Formula	Symmetry	System	Functional	Result
SrW2S6	C2/m	-	DFT (r2SCAN)	calculated band gap 0.8 eV
Ag2TeS	Pc	neutral Ag-site vacancy (next to 3 Ag, 1 S and 2 Te), 32-atom cell, μi = μi(pure element)	DFT (r2SCAN)	defect formation energy 0.5 eV
Pd9Al2Bi	P4/mmm	Pd-site Ni (site 1 of 4), site fraction 1/36	hybrid DFT (HSE06)	density of states within about 0.4 eV of the Fermi energy 0.415 states/eV per atom
Ta2MoGe2Si4	C2	neutral Si-site vacancy (next to 3 Mo, 5 Si and 2 Ta), 27-atom supercell	hybrid DFT (HSE06)	density of states within about 0.4 eV of the Fermi energy 0.262 states/eV per atom
TiRu6Al5	Cmmm	-	DFT-PBEsol	cell volume per atom 13 Å3/atom
V5Sn	Cmmm	-	DFT-PBEsol	density of states within about 0.2 eV of the Fermi energy 0.921 states/eV per atom; G_Hill 74.50 GPa; Young's modulus E in the Hill approximation 196.7 GPa; ν_VRH 0.320; polycrystalline P-wave velocity 6.203 km s⁻¹; speed of sound (shear waves, polycrystal) 3.192 km s⁻¹
MgHf4Zn	P4/mmm	-	HSEsol	calculated band gap 0.0 eV
Ca3Cu	P4/mmm	Ca-site Zr (12-fold site), site fraction 1/24	r2SCAN+SOC	density of states within about 0.4 eV of the Fermi energy 0.958 states/eV per atom